Calculated properties

Crystal	System	Functional	Remark	Molecular adsorption energy (negative if bound) [eV]
amorphous Al2O3 with 7.2 OH/nm²	SnCl4 adsorbed, 1.11 nm² of surface per supercell	optB88-vdW//r2SCAN+rVV10	not checked against measurements; one patch of a glass that a learned potential made; the slab has a lower form	-1.49
amorphous SiO2 with 4.1 OH per nm²	(3-aminopropyl)triethoxysilane adsorbed, 1.45 nm² cell	optB88-vdW//r2SCAN+rVV10	not checked against measurements; one patch of a glass that a learned potential made; the slab has a lower form	-2.03
a-Si3N4 slab terminated by NH2 (4.3 nm⁻²) and NH (4.3 nm⁻²)	bis(cyclopentadienyl)ruthenium adsorbed on a full inhibitor layer of acetylacetone (enol) (bound by Hacac + NH2* → C5H7O2* + NH3; 3.4 per nm²), 1.16 nm² of surface per supercell	rev-vdW-DF2//r2SCAN+rVV10	not checked against measurements; one patch of a glass that a learned potential made; the slab has a lower form	-0.55
clean W(110) surface	tetrakis(dimethylamido)hafnium adsorbed on a full inhibitor layer of butanal (bound by butanal → C4H7O* + ½ H2; 4.0 per nm²), 1.48 nm² of surface per supercell	optB88-vdW//r2SCAN+rVV10	not checked against measurements	-0.91
amorphous HfO2 with 6.7 OH per nm²	1,2-ethanedithiol adsorbed, 1.19 nm² cell	ωB97M-V//r2SCAN+rVV10	not checked against measurements; one patch of a glass that a learned potential made	-1.21
bare Mo(110)	bis(ethylcyclopentadienyl)ruthenium adsorbed, 1.12 nm² cell	r2SCAN+rVV10	the adsorbed molecule has a nearly broken bond	-3.40
amorphous MoO3 with 4.1 OH per nm² (a model of molybdenum's native oxide), carrying the product of Mo(CO)6 → Mo(CO)5* + CO	H2 adsorbed, 1.46 nm² of surface per supercell	r2SCAN+rVV10	not checked against measurements; one patch of a glass that a learned potential made; the precursor's own reaction is doubtful	-0.12
clean Ru(0001) surface	MoO2Cl2 adsorbed on a full inhibitor layer of 3-hexyne (bound by hexyne → C6H9* + ½ H2; 3.2 per nm²), 1.57 nm² of surface per supercell	r2SCAN+rVV10	not checked against measurements	-0.68
amorphous Ta2O5 with 4.7 OH/nm²	HfCl4 adsorbed on a full inhibitor layer of butanethiol (bound by BuSH + OH* → C4H9S* + H2O; 3.1 per nm²), 1.27 nm² of surface per supercell	r2SCAN+rVV10	not checked against measurements; one patch of a glass that a learned potential made; the slab has a lower form	-1.55
bare Co(0001)	bis(ethylcyclopentadienyl)ruthenium adsorbed on a full inhibitor layer of aniline (bound by aniline → C6H6N* + ½ H2; 2.0 per nm²), less one molecule per cell,, 1.47 nm² cell	optB88-vdW//r2SCAN+rVV10	not checked against measurements	-1.19
clean Cu(111) surface	methoxo(methyl)bis(methylcyclopentadienyl)hafnium adsorbed on a full inhibitor layer of pyridine (bound by pyridine → C5H4N* + ½ H2; 4.7 per nm²), 1.48 nm² of surface per supercell	rev-vdW-DF2//r2SCAN+rVV10	not checked against measurements	-0.61
hydroxylated monoclinic ZrO2 (-111) surface with a bridging OH density of 4.5 nm⁻²	MoO2Cl2 adsorbed on a full inhibitor layer of butylphosphonic acid (bound by BuPO3H2 + OH* → PC4H10O3* + H2O; 4.5 per nm²), less one molecule per cell,, 1.33 nm² of surface per supercell	r2SCAN+rVV10	not checked against measurements; includes a rearrangement of the surface; the reference layer relaxed to a lower form	-1.02
amorphous TiO2 with 4.1 OH/nm²	HfCl4 adsorbed on a full inhibitor layer of acetic acid (bound by AcOH + OH* → C2H3O2* + H2O; 4.1 per nm²), less one molecule per cell,, 1.46 nm² of surface per supercell	HSE06-D3(BJ)//r2SCAN+rVV10	not checked against measurements; one patch of a glass that a learned potential made	-1.35
AlN(0001), with NH2 on three in four of the top Al atoms and NH3 on the rest	tetraisopropoxohafnium adsorbed, 1.00 nm² cell	r2SCAN+rVV10	not checked against measurements; crowded by its periodic images; the polar slab has an unscreened field	-1.41
OH-terminated a-WO3 (4.1 OH/nm²) as a model for tungsten native oxide	MoOCl4 adsorbed, 1.46 nm² of surface per supercell	rev-vdW-DF2//r2SCAN+rVV10	not checked against measurements; one patch of a glass that a learned potential made	-0.79
bare TiN(100)	tricarbonyl(trimethylenemethane)ruthenium adsorbed on a full inhibitor layer of bis(dimethylamino)dimethylsilane (bound by SiMe2(NMe2)2 → SiC4H12N* + C2H6N*; 1.1 per nm²), 1.78 nm² cell	optB88-vdW//r2SCAN+rVV10	not checked against measurements; its electronic state is in doubt	-0.85
Si(100)-(2×1), with one H on each dimer atom	butylphosphonic acid adsorbed, 1.18 nm² cell	r2SCAN+rVV10	not checked against measurements	-0.67